{"compound": "orthorhombic PtCoW2", "space_group": "No. 25", "method": "WC", "remark": "doubtful: it includes the strain energy of another functional's geometry", "formation energy [eV per atom]": -0.10}
{"compound": "orthorhombic Pt2IrCr9Sc2", "space_group": "No. 63", "method": "GGA-PBE", "formation energy [eV per atom]": -0.02}
{"compound": "hexagonal RbO", "space_group": "No. 194", "method": "r²SCAN", "formation energy [eV per atom]": -1.10, "measured": "Rb2O2 (Immm): formation enthalpy = -472 kJ/mol (298 K)"}
{"compound": "rhombohedral CuTa", "space_group": "No. 166", "method": "revPBE", "remark": "doubtful: it includes the strain energy of another functional's geometry", "formation energy [eV per atom]": 0.29}